DFT-r2SCAN gives Ti3C (Immm, no. 71) a ΔE_f of -0.53 eV/atom.
vdW-DF2 predicts that VN2F4 (P-1, no. 2) has a ΔE_f of -2.15 eV/atom.